We ran HSE06 on Ga on Sn's site next to Ga on Sn's site in rutile SnO2 (space group P42/mnm) (charge -1, spin 1/2, about Cs symmetry, nucleus: Sn with 6 O at 2.04 to 2.18 Å, 2.18 Å from the atom with the most spin) (remark: the isotropic part lacks core polarization) and found that its principal ¹¹⁹Sn hyperfine coupling constant of smallest magnitude is 138 MHz, its intermediate-magnitude principal component of the tin-119 hyperfine interaction is 142 MHz and its largest-magnitude principal value of the ¹¹⁹Sn hyperfine tensor is 163 MHz.